Task: estimate the transition-state theory with Eckart tunneling on PBE0-D3(BJ)//ωB97X-D3(BJ) result for the homogeneous gas-phase protolytic reaction between WCl5 and HBr producing WBrCl4 and HCl (remark: the same calculation in ωB97M-V missed its lab check on rates; strong spin-orbit coupling is left out).
Answer: log10 of the high-pressure-limit rate constant (cm³ molecule⁻¹ s⁻¹) at 100 °C -13.6, log10 of the high-pressure-limit rate constant (cm³ molecule⁻¹ s⁻¹) at 200 °C -13.5, log10 of the high-pressure-limit rate constant (cm³ molecule⁻¹ s⁻¹) at 300 °C -13.3 and log10 of the high-pressure-limit rate constant (cm³ molecule⁻¹ s⁻¹) at 400 °C -13.2

Q: What does optB88-vdW//rev-vdW-DF2 give for the reaction SiH3CH3* → SiH2CH3* + H* on Si-terminated CoSi2(111) precovered with 3.4 (EtCp) per nm² (supercell area of 1.49 nm²) (remark: the same calculation in rev-vdW-DF2 missed its lab check on clean surfaces' barriers; the layer has a lower arrangement that the search missed; the barrier may be too high, as the path starts above the reactants' lowest state)?
A: The barrier height from the adsorbed reactant to the transition state is 1.40 eV and the transition-state energy relative to the gas-phase reactant is 0.97 eV.

Task: estimate the r²SCAN result for Ca on Al's site next to a vacancy of N in wurtzite AlN [P63mc] (net spin 1 μB at charge +1 and 0 μB at charge 0) (remark: such barriers missed their lab check, and real ones can be far lower).
Answer: classical electron capture barrier at charge +1 from the configuration coordinate diagram 2.41 eV, Marcus barrier for electron capture in charge state +1 1.24 eV and Marcus barrier for hole capture in charge state 0 0.00 eV

Task: estimate the PBEsol on HSE06 geometries result for a Li_Mg center in rock-salt MgO (charge +1, spin 1, about Cs symmetry, nucleus: O with 5 Mg at 2.07 to 2.11 Å and 1 Li at 2.09 Å, 2.97 Å from the atom with the most spin) (remark: HSE06, which gave the structure, may spread the hole too far).
Answer: isotropic part of the ¹⁷O hyperfine tensor -1.06 MHz, ¹⁷O anisotropic HFCC A_aniso (A∥ = A_iso + 2A_aniso) -2.84 MHz, nuclear quadrupole coupling constant of ¹⁷O -0.67 MHz and local spin population from Voronoi analysis 0.082 electrons